Simulation summary

Q: What does HSE06 give for Si substituting for C close to the interface between SiO2 and 4H-SiC(1-100) (0.7 Å inside the 4H-SiC as measured from interface 1, site with 4 bonds to Si) (remark: one site in one model; a charge may be bound only by the small cell)?
A: The net spin moment (charge state 0) is 0.00 μB, the length of the Si atom's shortest bond, to O (charge state 0) is 1.672 Å and the intrinsic atomic orbital (IAO) charge of the Si atom (charge state 0) is 0.42 e.